Calculated properties

Q: What does LAK give for In4PAs3 (R3m) (+1.5% biaxial strain in the (0001) plane)?
A: The volume is 29.8 Å³ per atom.

Q: What does DFT-PBEsol give for cubic InLi (Pm-3m) (remark: doubtful)?
A: The density of states within about 0.2 eV of the Fermi level is 0.303 states/eV per atom.